Computed values

a free-standing (101) film of 6 cation layers cut from tetragonal (P42/nmc) HfO2 (indexed on a 3.6 × 3.6 × 5.2 Å cell, bare, doped with 2 Al for Hf and 1 O vacancy per 45 Å² cell, dopants in the outermost cation layer) was studied in PBEsol on r2SCAN+rVV10 geometries (remark: not checked against measurements; the doped film is only metastable), where its energy to dissolve Al from α-alumina, with the displaced host cations forming monoclinic HfO2 equals 0.477 eV per Al and its E_vac offset change vs. undoped film (dopant-side face − far face) equals 0.11 eV.